First-principles data

[DFT-r2SCAN] hexagonal Gd2O3, ε_biax = +1.6% in the (11-20) plane: net magnetization = 2.80 Bohr magnetons per atom
[vdW-DF2] CrPt7 [Fm-3m]: net magnetization = 0.46 Bohr magnetons per atom
[DFT-r2SCAN] ZrFeS2 [Pmma] (remark: not the ground state): net magnetization = 0.72 Bohr magnetons per atom
[DFT-PBEsol] MnHg3Se4 [P-43m], ε_biax = +1% in the (111) plane: net magnetization = 0.62 Bohr magnetons per atom
[WC] Ag2CrSe2F [Pmmn], (010)-layered antiferromagnetic order: net magnetization = 0.00 Bohr magnetons per atom
[SOGGA] TaRuCoGa [P-43m]: net magnetization = 0.16 Bohr magnetons per atom
[DFT-HSE06] CoFCl [P21/m], spins up-up-down-down: net magnetization = 0.00 Bohr magnetons per atom
[DFT-PBEsol] Co4Pd [I4/mmm], ε_biax = -0.75% in the (100) plane: net magnetization = 1.42 Bohr magnetons per atom
[DFT-HSE06] CuSO4 [C2/c]: net magnetization = 0.17 Bohr magnetons per atom
[DFT-PBEsol] PuGe2 [C2/c], uniaxially strained by +2.25% along [001], zero transverse strain: net magnetization = 0.00 Bohr magnetons per atom
[DFT-PBEsol] Rh2Ni [C2/m]: net magnetization = 0.32 Bohr magnetons per atom
[DFT-HSE06] BaCrS2 [P4/nmm]: net magnetization = 1.00 Bohr magnetons per atom